Simulation summary

formula, space group, case, functional, remark, result
4H-SiC, No. 186, "S_C-v_C associate, 4H polytype, charge +1, spin 1/2, on the hexagonal site of C and the quasi-cubic site of C, about Cs symmetry, nucleus: C with 4 Si at 1.85 to 1.89 Å, 1.89 Å from the atom with the most spin, mean of 2 alike", DD-PBE0 on HSE06 geometries, -, isotropic HFCC for ¹³C 6.02 MHz; axial component b of the carbon-13 hyperfine tensor (A∥ = a + 2b) 1.98 MHz; Voronoi atomic spin population ρ 0.018 electrons
Ge(110) with a monolayer of H (one on each outermost Ge atom), -, "etch step (*Ge)Ge(OH)3 + H2O(g) + NH3(g) → *GeH + Ge(OH)4(g) + NH3(g) (H2O breaking the last Ge-Ge back bond, with NH3 as the proton's relay; once the site has reacted with 2 H2O), 1.36 nm² cell", rev-vdW-DF2//r2SCAN+rVV10, r2SCAN+rVV10 missed its lab check on barriers; may include the relief of strain in an etched pit, "E_a,rev (from an intermediate) 1.31 eV"
"the aqueous conversion of [Cu(NH2OH)3]⁺ (trigonal planar, singlet, ligand bound by 3 amine N, protonated at O on N ×3) to [Cu(NH2OH)3]⁺ (T-shaped, singlet, ligand bound by 1 O on N and 2 amine N, protonated at O on N ×2 and amine N)", -, "ligand, in any protonation state: hydroxylamine", ωB97M-V/SMD//B3LYP-D4 with no outer waters, not checked against measurements, standard ΔG at 25 °C 7.8 kJ/mol
the reaction Ru(chd)(CO)3* → Ru(cyclo[CH2CHCHCHCHCH])(CO)3* + H* on Ru(10-15) precovered with 5.9 CO per nm², -, "1.69 nm² cell, chd: 1,3-cyclohexadiene", harmonic transition-state theory on RPBE//rev-vdW-DF2, "the barrier may be far too high, as the path may not begin at the reactant's lowest pose; any barrier to entering the layer is left out", "log10 γ (reaction probability per gas-phase collision with the surface, no blocking by the layer, 300 °C) -21.3"
Si on Hf's site near the interface of monoclinic HfO2(001) on amorphous SiO2, -, "1.3 Å into the monoclinic HfO2 from interface 1, at a site bonded to 7 O", HISS, one site in one model; involves a charge at which the stack's own anions bond to each other; the same calculation in HSE06 missed its lab check, effective correlation energy U_eff at charge state +1 -0.65 eV
gaseous HONO, -, name: nitrous acid, G0W0@ωB97X-D3(BJ)//ωB97X-D3(BJ), not checked against measurements, "IE of occupied level 6, numbered from the top with degenerate levels merged 23.6 eV; IE of occupied level 7, numbered from the top with degenerate levels merged 33.2 eV; IE of occupied level 8, numbered from the top with degenerate levels merged 38.0 eV"
cubic Y2O3, No. 206, "Al_Y-Ca_Y associate, charge 0, spin 1/2, on the Y site with 6 O at a mean 2.28 Å and the Y site with 6 O at a mean 2.28 Å, about C1 symmetry, nucleus: Y with 6 O at 2.24 to 2.35 Å, 5.0 Å from the atom with the most spin", PBEsol on HSE06 geometries, "a lower, rearranged state exists", Voronoi atomic spin population ρ 0.002 electrons
rutile TiO2, P42/mnm, "vanadium (V, which isn't a vacancy) on Ti's site, charge 0, spin 1/2, about C2v symmetry, nucleus: V with 6 O at 1.73 to 2.16 Å, part of the defect and with the most spin", r2SCAN on HSE06 geometries, not checked against measurements; its structure isn't quite that of the measured centre, C_Q(⁵¹V) -6.64 MHz